cubic CdTe(110)/cubic Li3Sb(110) heterostructure / r2SCAN+rVV10 with HSE06 band edges / valence offset (film less substrate): -1.05 eV / conduction offset (film less substrate): -0.792 eV
tetragonal BaO2(001)/tetragonal SrTiN2(001) heterostructure / r2SCAN+rVV10 with HSE06 band edges / valence offset (film less substrate): -1.81 eV / conduction offset (film less substrate): 0.133 eV